RPBE + transition-state theory with a kT/h prefactor gives an O₂Si≡Si• centre near the SiO2/Si(110) interface (1.4 Å into the amorphous SiO2 from interface 1, total charge 0, reaction: Si-H + H2O → Si-OH + H2) (remark: one path at one site in one model; the products have a lower arrangement; not checked against measurements) a log10 of the ZPE-corrected reverse rate constant in s⁻¹ at 125 °C of -5.7 and a log10 of the ZPE-corrected reverse rate constant in s⁻¹ at 400 °C of 2.2.
r2SCAN+rVV10 + transition-state theory with a kT/h prefactor gives a C dangling bond (backed by three Si) near the interface of SiO2 on the polar faces of 4H-SiC (0.8 Å into the 4H-SiC from interface 2, the C face, (000-1), of 4H-SiC against SiO2, total charge 0, reaction: C• + H2O → C-OH + H) (remark: one path at one site in one model; the released atom ends up bonded, not free; an end point may not be fully relaxed; not checked against measurements) a log10 of the ZPE-corrected reverse rate constant in s⁻¹ at 125 °C of 5.4 and a log10 of the ZPE-corrected reverse rate constant in s⁻¹ at 400 °C of 8.7.
r2SCAN+rVV10 + transition-state theory with a kT/h prefactor predicts that an O vacancy near the SiO2/Si0.75Ge0.25(001) interface, Si0.75Ge0.25 coherently strained to Si (0.9 Å into the Si0.75Ge0.25 from interface 1, total charge 0, reaction: Si-Si + H2 → Si-H + H-Si) (remark: one path at one site in one model; not checked against measurements) has a log10 of the ZPE-corrected reverse rate constant in s⁻¹ at 125 °C of -11.5 and a log10 of the ZPE-corrected reverse rate constant in s⁻¹ at 400 °C of -1.3.
HSE06 + transition-state theory with a kT/h prefactor predicts that host O atom near the interface of a-Al2O3 on a-InGaZnO4 (5.1 Å into the amorphous Al2O3 from interface 2, total charge +1, reaction: O-H → H on another O, sought towards the channel's middle) (remark: one path at one site in one model; not checked against measurements) has a log10 of the ZPE-corrected reverse rate constant in s⁻¹ at 125 °C of -0.2 and a log10 of the ZPE-corrected reverse rate constant in s⁻¹ at 400 °C of 5.4.